DFT results

[HSE06 hybrid DFT] Mn2Ag2AlS6 (space group C2/m), (010) surface, 10.1 Å film: maximum local spin moment = 3.695 μ_B
[HSE12s] cubic Cr₄SnS₈ (space group F4̄3m, cubic): maximum local spin moment = 3.034 μ_B
[LDA+U] rhombohedral FeCuO₃ (space group R3̄, rhombohedral), (0001) surface, 4.5 Å slab (remark: not the ground state): maximum local spin moment = 2.945 μ_B
[PBEsol+U] double perovskite Sc₂MnNiO₆, (010) surface, 10.7 Å slab (remark: not the ground state): maximum local spin moment = 2.993 μ_B